{"formula": "the gas-phase dissociative ionization e⁻ + Ru(OAc)3 → Ru(OAc)2 + OAc⁺ (rearranged) + 2 e⁻", "xc": "B2GP-PLYP-D3(BJ)//ωB97X-D3(BJ)", "remark": "not checked against measurements", "thermochemical threshold energy at 0 K [eV]": 10.90}
{"formula": "Ge–Si bond oxidation in Ge(SiH3)2F-SiH3 (SiGe cluster model) by aqueous H2O2", "case": "3 further explicit waters, etchant at 1 mol/L, multistep oxidation", "xc": "PBE0-D3(BJ)/SMD//B3LYP-D4", "remark": "this method missed its lab check", "Gibbs energy of the reactant complex relative to the separated reactants (25 °C) [kJ/mol]": 27.2, "Gibbs energy of the first transition state relative to the separated reactants (Si-O forms and 2 H transfers, 25 °C) [kJ/mol]": 80.8, "Gibbs energy of the intermediate relative to the separated reactants (with the bond whole, 25 °C) [kJ/mol]": 78.6, "Gibbs energy of the second transition state relative to the separated reactants (Ge-O forms, Ge-Si breaks, O-O breaks and 2 H transfers, 25 °C) [kJ/mol]": 96.0, "Gibbs energy of the product complex relative to the separated reactants (25 °C) [kJ/mol]": -396.9}